DFT results

[PBEsol+DMFT] Ti2ZrMoSe8 [C2/m], sheet, 2 layers: highest long-lived on-site d-electron moment in the paramagnetic (PM) phase = 1.242 μ_B, largest unscreened (instantaneous) d-shell local moment = 2.123 μ_B
[HISS] RhZnSn [F-43m], (110) surface, 10.7 Å film (remark: doubtful: it includes the strain energy of another functional's geometry): surface energy γ = 1.12 J/m^2
[PBEsol] Ca2TeCl2 [P-3m1], (11-20) surface, 9.0 Å film: conduction band minimum below the vacuum level = 2.08 eV
[optPBE-vdW] Ti3TaCoAl5 [P4mm], neutral Co-on-Ti antisite (site 3 of 3), 40-atom cell (remark: doubtful): cell spin magnetic moment = 2.694 μ_B
[r2SCAN] Hf2ZrFe9 [R-3m], neutral Hf vacancy, 36-atom cell, from the pure elements (remark: doubtful: it includes the strain energy of another functional's geometry): formation energy E_f = 3.96 eV
[PBEsol] TaWGe2Si2(110) surface [P4/mmm, No. 123], 11.6 Å thick (remark: doubtful): density of states within about 0.2 eV of the Fermi energy = 0.584 states/eV per atom
[PBEsol] EuMgAl3 [F222, No. 22]: cell volume per atom = 21.8 Å3/atom
[PBEsol] HfTaC2 [R-3m, No. 166], niobium substituting for tantalum, 1 of 7 replaced: ΔE_sub = 0.14 eV